First-principles data

crystal, case, method, remark, isotropic ³³S hyperfine constant [MHz], ³³S anisotropic hf interaction constant b (A_parallel = a_iso + 2b) [MHz]
cubic diamond (carbon), "substitutional S dopant (S_C), charge -1, spin 1/2, about C2v symmetry, nucleus: S with 4 C at 1.71 to 1.80 Å, part of the defect and with the most spin", DFT-HSE06, probably depends on the cell's size; the isotropic part lacks core polarization, 20.4, 25.5
4H-silicon carbide, "B–S defect pair (B_C–S_C), 4H polytype, charge 0, spin 1/2, on the hexagonal site of C and the quasi-cubic site of C, about C1 symmetry, nucleus: S with 4 Si at 2.16 to 2.28 Å, part of the defect, 2.28 Å from the atom with the most spin", DD-PBE0 on HSE06 geometries, probably depends on the cell's size; the isotropic part lacks core polarization, 51.9, 1.64